When an O atom (bonded to 1 In and 3 Zn; 3.34 Å from the defect) at an O vacancy holding one H (charge -1; as H on metal; the missing O was bonded to 1 Ga and 3 Zn; nearest metals Zn at 1.7 Å, Ga at 2.1 Å, Zn at 2.5 Å, Zn at 2.8 Å and In at 2.8 Å) in amorphous In-Ga-Zn-O (In:Ga:Zn = 2:1:2) is calculated with r²SCAN (remark: not checked against measurements; a learned potential made the glass; it may ionize in a larger cell; metals trap two of the electrons, and in HSE06 such forms are almost never as stable as charge +1; without the cell's charged background, about 0.2 eV higher per unit of positive charge; with the core hole its sign may differ), the initial-state chemical shift of the O 1s binding energy from its mean in the defect-free film is 0.20 eV and the initial-state contribution to the O 1s binding energy shift, referenced to the same atom with no defect present is 0.03 eV.
We ran optB88-vdW//rev-vdW-DF2 on the reaction Al(N(CH3)2)I2* → AlI2* + N(CH3)2* on Al/Cu-terminated θ-CuAl2(101) (remark: this method puts whole depositions too far uphill) and found that its ΔEr (each adsorbed species calculated separately) is 0.45 eV.
We ran r²SCAN on a Zn atom (with a share of the trapped electrons; neighbours O at 1.93 and 2.16 Å; nearest metal Zn at 2.41 Å; 1.53 Å from the defect) at an O vacancy with one H 2.2 Å away (charge -1; as H on metal; the missing O was bonded to 1 Ga and 3 Zn; the metals nearest to the vacant site are Zn at 1.5 Å, Zn at 1.9 Å, Zn at 2.1 Å, Ga at 2.3 Å and Ga at 3.4 Å) in amorphous Ga-Zn oxide (Ga:Zn = 1:1) (remark: not checked against measurements; a learned potential made the glass; the structure isn't a minimum in HSE06; metals trap two of the electrons; without the cell's charged background, about 0.2 eV higher per unit of positive charge; with the core hole its sign may differ) and found that its initial-state chemical shift of the Zn 1s binding energy from its mean in the defect-free film is 0.85 eV and its initial-state contribution to the Zn 1s binding energy shift, referenced to the same atom with no defect present is 0.69 eV.
When vanadium incorporated on the Al sublattice in wurtzite aluminium nitride (net spin 1 μB at charge +1 and 2 μB at charge 0) is calculated with HISS (remark: such values missed their lab check), the 0 K emission peak width (FWHM) for capture of a CBM electron by the +1 charge state is 0.69 eV and the photoluminescence linewidth at 0 K for recombination of a valence-band hole with the defect in charge state 0 is 0.66 eV.
When one impact of a neutral 25 eV Ar atom on fluorinated monoclinic HfO2(-111), with 18.3 F per nm², after 2.3 exchanges per nm² of O for 2 F (incident along the normal, on a line that passes 1.32 Å from F 1.0 Å above the top and 0.56 Å from Hf 0.5 Å below the top, slab at 0 K) is calculated with r²SCAN (remark: not checked against measurements; one trajectory, not a mean; too near zero to tell its sign), the net energy change of the relaxed slab plus any departed species at rest, relative to the pristine slab and the free projectile is 0.11 eV.
When gaseous Ge(SiH3)2 (name: bis(silyl)germanium) is calculated with G0W0@ωB97X-D3(BJ)//ωB97X-D3(BJ), the ionization energy of occupied level 7, counted from the highest, degenerate levels grouped is 18.7 eV.
When an In atom (neighbours O at 2.11, 2.18, 2.28, 2.31, 2.35, 2.43 and 2.58 Å; nearest metal In at 3.03 Å; 4.6 Å from the defect) at an O vacancy (charge +1; the missing O was bonded to 2 In and 1 Ga; nearest metals In at 1.8 Å, In at 2.2 Å, Ga at 2.8 Å, In at 3.2 Å and In at 3.5 Å) in amorphous In-Ga-Zn-O (In:Ga:Zn = 10:1:1) is calculated with HSE06 on r2SCAN geometries (remark: not checked against measurements; a learned potential made the glass; it may ionize in a larger cell; this method's Ga and In couplings were 30 to 70% too small in two measured radicals; the isotropic part lacks core polarization; this form is never the stable one in HSE06), the Fermi contact term for ¹¹⁵In is 65.4 MHz, the ¹¹⁵In hyperfine coupling tensor principal component (smallest in magnitude) is 64.8 MHz, the ¹¹⁵In hyperfine interaction along the principal axis of second-strongest coupling is 65.2 MHz and the largest-magnitude principal value of the ¹¹⁵In hyperfine tensor is 66.3 MHz.
When a vacancy of Ge next to interstitial H in diamond-cubic Ge (space group Fd-3m) (in its lowest form at each charge) is calculated with HSE (remark: the spin is unsure), the thermodynamic transition level ε(0/-1) relative to the valence band maximum at a hydrostatic volumetric strain of -1.5% is 0.177 eV, the thermodynamic transition level ε(0/-1) relative to the valence band maximum at a hydrostatic volumetric strain of +1.5% is 0.173 eV, the charge transition level ε(0/-1) relative to the VBM at -2% biaxial strain in the (001) plane, most favorable defect orientation is 0.233 eV, the charge transition level ε(0/-1) relative to the VBM at +2% biaxial strain in the (001) plane, most favorable defect orientation is 0.057 eV, the (0/-1) charge transition level above the VBM at -1% strain under uniaxial stress along [110], most favorable defect orientation is 0.194 eV and the (0/-1) charge transition level above the VBM at +1% strain under uniaxial stress along [110], most favorable defect orientation is 0.142 eV.
We ran r²SCAN on Cl trapped at a vacancy of B in tantalum diboride (space group P6/mmm) (Cl next to 1 B) (remark: not checked against measurements; the real crystal is probably full of vacancies, unlike this ideal one; the small cell strains the interstitial, raising its energy) and found that its vacancy trapping energy of interstitial chlorine neglecting zero-point energy (positive when trapping is favorable) is 2.44 eV and its E_bind(Cl_i–vacancy) incl. ZPE (attraction positive) is 2.47 eV.
When amorphous indium hafnium zinc oxide (In:Hf:Zn = 3:1:2 in atomic ratio) with interstitial hydrogen (mean over sites) is calculated with HSE06 (relaxed in HSE06) + transition-state theory with r2SCAN prefactors (remark: a learned potential made the glass; not checked against measurements; leaves out hops that are too fast for the theory, which lowers the mean), the lg(k/s⁻¹) of the lowest-barrier H⁺ hop to a different O at 400 °C, charge state +1 is 8.5.
We ran DFT-LDA on polar Pca2₁ Hf0.5Zr0.5O2 with cation-site fractions of 3.12% Ca and 6.25% Ta (stress-free, one quasi-random Zr15Hf14Ta2CaO64 cell, uniform polarization reversal with oxygen crossing the cation planes, through Pbcm) (remark: not checked against measurements) and found that its polarization reversal barrier is 144.2 meV per formula unit, its energy difference between the reversed and initial states at fixed dopant positions is -0.4 meV per formula unit and its Ps = ΔP/2 along the c axis is 66.5 μC/cm².
When a C atom (bonded to 3 H and N; one of 4 alike) of intact adsorbed SiMe2(NMe2)2 on bare CoSi2(111), ending in a Si-Co-Si trilayer (coverage 0.91 per nm²) is calculated with r2SCAN ΔSCF on r2SCAN+rVV10 geometries (remark: not checked against measurements; the hole is probably overscreened in this small cell), the EB(C 1s) + Φ(adsorbate-free surface) − EB(C 1s, C bonded to 3 H and N in SiMe2(NMe2)2 gas) is 0.14 eV.
When an O atom (bonded to 1 In, 1 Ga and 1 Zn; 2.81 Å from the defect) at interstitial H (charge +1; as a hydroxyl; nearest metals Zn at 2.2 Å, Zn at 2.4 Å, In at 2.6 Å, Zn at 2.6 Å and Ga at 2.9 Å) in amorphous In-Ga-Zn-O (In:Ga:Zn = 1:3:2) is calculated with HSE06 on r2SCAN geometries (remark: such values missed their lab check; a learned potential made the glass), the C_Q(¹⁷O) is 5.19 MHz.
We ran rev-vdW-DF2 on the transition state for diffusion of O into the Si/Ti-terminated C54-TiSi2(131) surface (axes a < b < c, the most weakly bound atom of an adsorbed layer of 5.4 O atoms/nm² (4 per cell), with the others left on the surface, between its most stable site on the surface and that up to 2.15 Å deep) (remark: the saddle leads to a state with another adatom moved) and found that its lower of the two O vibrational frequencies perpendicular to the path (host atoms fixed) is 367 cm⁻¹ and its vibrational wavenumber of O in the frozen host (upper of two modes normal to the path) is 584 cm⁻¹.
We ran PBEsol ΔSCF on r2SCAN geometries on a Ti atom (bonded to 5 N at 1.93 to 2.16 Å and 1 F at 2.45 Å; bonded to the added F; 2.2 Å into the electrode from the electrode's outer plane) at interstitial F (2.4 Å into the electrode from the electrode's outer plane) in a stack of TiN(001)/monoclinic ZrO2(010)/TiN(001) capacitor with excess oxygen (5.5 atoms/nm²) (remark: atoms' shifts narrowly missed their lab check; one small model of the interface; includes a wider rearrangement of the stack; atoms move off their sites) and found that its Ti 2p binding energy shift with respect to the same atom without the defect is -0.21 eV, its initial-state part of the defect-induced Ti 2p BE shift (same atom, with vs. without the defect) is -0.20 eV and its final-state (screening) contribution to the Ti 2p binding energy shift relative to the same atom in the defect-free structure is -0.01 eV.
When a Si vacancy near the SiO2/4H-SiC(11-20) interface (6.8 Å into the 4H-SiC from interface 1, at a site bonded to 4 C) is calculated with r²SCAN (remark: one site in one model; shallow levels aren't counted; the defect moves or rebonds away from this site), the equilibrium charge state for EF = E_VBM of 4H-SiC is 2 e and the stable defect charge in the n-type limit (EF = E_CBM) of 4H-SiC is -3 e.
We ran r²SCAN on an O atom (of a hydroxyl; neighbours Zn at 1.99 Å (which has 4 O), Zn at 2.07 Å (4 O), In at 2.17 Å (5 O); H at 1.022 Å; 1.02 Å from the defect) at interstitial H (charge +1; as a hydroxyl; nearest metals Zn at 2.4 Å, Zn at 2.5 Å, Zn at 2.5 Å, Zn at 2.6 Å and In at 2.7 Å) in amorphous InZnO_x (In/Zn = 1/5) (remark: such values missed their lab check; a learned potential made the glass) and found that its C_Q(¹⁷O) is -3.37 MHz and its electric-field-gradient (EFG) asymmetry η is 0.49.
We ran r²SCAN on P incorporated on the N sublattice next to a Be interstitial (P_N–Be_i) in hexagonal gallium mononitride (charge +2, Cs symmetry, local vibrational mode: the 6th highest of 6, in a phonon gap) and found that its kinetic energy distribution (KED) fraction for the most strongly contributing of 3 N atoms located 1.70 Å from the defect Be is 0.35, its kinetic energy distribution (KED) fraction for the Be atom in the defect is 0.25, its mode kinetic energy fraction on N at 1.70 Å from the defect Be atom (2nd highest value among 3 such neighbors) is 0.09, its fraction of the mode's kinetic energy on an N atom 1.70 Å from the defect's Be (3rd largest fraction among 3 such atoms) is 0.07, its fraction of the mode's kinetic energy on a Ga atom 2.30 Å from the defect's Be atom (larger fraction of 2 such atoms) is 0.06 and its fraction of the mode's kinetic energy on a Ga atom 2.30 Å from the defect's Be atom (smaller fraction of 2 such atoms) is 0.05.
When a Zn atom (neighbours O at 1.91, 1.95 and 2.07 Å; H at 1.65 Å; nearest metal Zn at 2.72 Å; 1.65 Å from the defect) at an O vacancy with one H 2.8 Å away (charge -1; as H on metal; the missing O was bonded to 2 In, 1 Ga and 1 Zn; the metals nearest to the vacant site are In at 1.5 Å, In at 2.1 Å, Zn at 2.2 Å, Ga at 2.2 Å and Ga at 3.4 Å) in amorphous In-Ga-Zn-O (In:Ga:Zn = 3:1:2) is calculated with r2SCAN ΔSCF (remark: not checked against measurements; a learned potential made the glass; metals trap two of the electrons, and in HSE06 such forms are almost never as stable as charge +1; without the cell's charged background, about 0.2 eV higher per unit of positive charge), the Zn 2p core-level binding energy shift relative to the Zn average in the defect-free film is -0.44 eV.
We ran GGA-PBEsol on the band of the O-H stretch of weakly hydrogen-bonded OH bonded to Si (3 modes per cell) at the reacting site after the step O-SiMe3* + Al2Me6 → O-Al2Me5* + SiMe4 (earlier: SiMe3(NMe2) binds at O-H and loses NMe2 as HNMe2) on Q³ α-cristobalite SiO2(101) surface (4.9 SiOH nm⁻²) (1.6 nm² cell) (remark: not checked against measurements; the product may have lower forms) and found that its surface-normal component of the infrared intensity per cell is 290 km/mol.
When the band of the Mo-F stretch of F bonded to Mo (mixed with the Al-O stretch of OH bonded to two Al; the lower in wavenumber of 2 such; one mode per cell) at the reacting site before the step O-H* + O-MoF5* → (O)2MoF4* + HF (earlier: MoF6 binds at O-H and loses F as HF) on hydroxylated α-Al2O3(0001), with 15.3 bridging OH per nm² (1.4 nm² cell) is calculated with r2SCAN+rVV10 (remark: less sure, as it couples to atoms that were held), the portion of the band attributable to the stated motion is 51 %.
We ran r²SCAN on interstitial He at the Frank partial of interstitial type in elemental silicon (space group Fd-3m) (Burgers vector 1/3⟨111⟩, line along ⟨110⟩, fault plane (111), core structure: 5/7 ring, with every atom fourfold, one defect per 15.4 Å of line) (remark: this method missed its lab check) and found that its binding energy to the dislocation in charge state 0 (positive = attractive) is 0.39 eV.
When antipolar orthorhombic (Pbca) Hf0.5Zr0.5O2 with Ba on 6.25% of the cation sites and Ta on 12.5% of the cation sites (stress-free, one quasi-random Hf13Zr13Ta4Ba2O64 cell) is calculated with r²SCAN (remark: not checked against measurements), the energy referenced to the polar Pca21 structure is -14.8 meV per formula unit.
When Ni on La's site in hexagonal La2O3 (space group P-3m1) (net spin 5 μB at charge +2 and 4 μB at charge +1) is calculated with HISS (remark: the same atoms are lower as another defect; the spin is unsure; such values missed their lab check), the vertical emission energy for radiative capture of an electron by the defect in charge state +2 is 3.50 eV and the E_opt (vertical), electron photoionization to the conduction band from charge +1 is 5.88 eV.